PBE0-D3(BJ) run on gaseous InBr2 finished: d(In-Br), centre to ligand = 2.501 Å, intrinsic atomic orbital charge on the central In = 0.58 e, Q_Bader of the central In = 0.99 e
ωB97X-D3(BJ) run on gaseous InBr⁻, doublet, anion of: indium monobromide finished: R_In–Br = 2.694 Å
PBE0-D3(BJ) run on gaseous InBr3(PH3) finished: d(In-Br), centre to ligand = 2.470 Å, d(In-P), centre to ligand = 2.710 Å, intrinsic atomic orbital charge on the central In = 0.68 e, Q_Bader of the central In = 1.41 e
PBE0-D3(BJ) run on gaseous [InBr]2 finished: d(In-Br), centre to ligand = 2.835 Å, intrinsic atomic orbital charge on the central In = 0.36 e, Q_Bader of the central In = 0.67 e, separation of the two central atoms = 4.129 Å